Simulation summary

| compound | space group | system | functional | VBM depth below vacuum [eV] |
|---|---|---|---|---|
| Mg2Cd3Se2Te3 | I-4m2 | (100) surface, 4.5 Å film | WC | 5.75 |
| K<sub>2</sub>TlBr<sub>3</sub>(001) slab | Immm, #71 | thickness t = 20.9 Å | r²SCAN | 5.15 |
| InGaBSb3 | Imm2 | (100) surface, 4.1 Å film | PBEsol | 4.28 |
| In<sub>3</sub>Al<sub>2</sub>Sb<sub>5</sub>(100) slab | Imm2, #44 | thickness t = 6.8 Å | r²SCAN | 4.96 |